Computed values

r2SCAN predicts that CoCu4In (space group F-43m) has a lattice constant a of 6.808 Å.

r2SCAN predicts that platinum lead phosphide (Pt$_{5}$PbP) (space group P4/mmm, tetragonal) (+2.4% biaxial strain in the (110) plane) has a lattice constant a of 3.995 Å, a lattice constant c of 7.464 Å, a density of 16.93 g/cm³, a mean distance to the nearest neighbour of 2.541 Å, a shortest distance from P to its first shell of neighbours of 2.449 Å and a longest distance from P to its first shell of neighbours of 2.449 Å.